{"formula": "Mo₃TlTe₃", "sg": "No. 176", "xc": "HSE06", "calculated band gap [eV]": 0.0}
{"formula": "ordered AlP₀.₅As₀.₅", "sg": "No. 160", "case": "+2.4% isotropic strain within the (0001) plane", "xc": "GLLB-SC", "calculated band gap [eV]": 2.4}
{"formula": "ruthenium tetraboride (RuB₄)", "sg": "No. 58", "xc": "TPSS", "calculated band gap [eV]": 0.0}
{"formula": "WNbO₄", "sg": "No. 65", "xc": "PBE", "calculated band gap [eV]": 0.0}
{"formula": "ordered Mg₀.₅Zn₀.₅O", "sg": "No. 164", "case": "uniaxial strain ∥ [112̄0]: +1.2%", "xc": "LDA", "calculated band gap [eV]": 1.8, "measured": "Mg0.5Zn0.5O (alloy): band gap = 4.5 eV (film)"}
{"formula": "cubic perovskite strontium titanium trioxide", "xc": "HSEsol", "calculated band gap [eV]": 3.2, "measured": "band gap = 3.2 eV (298 K)"}
{"formula": "ordered SrHf₀.₅Zr₀.₅O₃", "sg": "No. 87", "case": "+1.6% isotropic strain within the (001) plane", "xc": "PBE", "calculated band gap [eV]": 3.9}
{"formula": "ordered InP₀.₅As₀.₅", "sg": "No. 25", "xc": "PBE", "calculated band gap [eV]": 0.0}